Calculated properties

Formula & Space group & Case & Theory & Remark & Result \\
\hline
tetragonal MnCoNbSi2 & #119 & - & MACE-MPA-0 (machine-learned potential) & not the ground state & formation energy -0.46 eV/atom \\
tetragonal CaPtGa$_{6}$ & P4/mmm & -1% isotropic strain within the (001) plane & r²SCAN & - & density of states within about 0.2 eV of the Fermi level 0.277 states/eV per atom \\